HfZrNi₄ (F4̄3m, #216)
functional: vdW-DF
mean density of states in a window of roughly ±0.2 eV centred on EF: 0.903 states/eV per atom

EuOH (R3̄m, #166), under biaxial strain of -4.5% in the (0001) plane
functional: DFT-r2SCAN
remark: without LO-TO splitting
highest phonon wavenumber at q = 0 (without LO–TO splitting): 978 1/cm

Cs₂CaMgF₆ (Fm3̄m, #225)
functional: PET-MAD-S 1.6 (machine-learned potential)
incompressibility: 64 GPa

Ca2Sn3O8 (C2/m), +2% uniaxial strain along [010]
functional: PET-OMAD-S (machine-learned potential)
cell volume per atom: 13.9 A^3/atom

ZrVSn (I4/mmm, #139)
functional: PET-MAD-S 1.6 (machine-learned potential)
cell volume per atom: 19.8 A^3/atom

Nb₆PdAu (Pm3̄, #200)
functional: DFT-r2SCAN
mean density of states in a window of roughly ±0.4 eV centred on EF: 1.092 states/eV per atom
GH: 73.89 GPa
E_VRH: 196.9 GPa
highest Γ-point phonon frequency of the simulation cell: 235.5 1/cm
ΔE_mix vs. Pm3̄n Nb₃Au and Pm3̄n Nb₃Pd: 1.068 meV/atom
polycrystalline Poisson's ratio ν (Hill average): 0.332

PtCdAgZn (P4mm, #99), in the PtAuAgZn lattice
functional: DFT-PBEsol
ρλ along the c-axis: 10.21 10⁻¹⁶ Ω m²

HgCd₂S₂Se (R3m, #160)
functional: optB88-vdW
ΔEf: -0.51 eV/atom

TaNbRuCu (P2/m)
functional: BEEF-vdW
cell volume per atom: 15.7 A^3/atom

AuAl (Pnma, #62)
functional: DFT-PBEsol
cell volume per atom: 17.0 A^3/atom

Ba₂SrMg₂Sb₄ (C2/m, #12)
functional: r2SCAN+rVV10
cell volume per atom: 33.7 A^3/atom

In4AlSb5 (I-4m2)
functional: vdW-DF2
lowest zone-center optical phonon frequency (negative if imaginary): 29.48 1/cm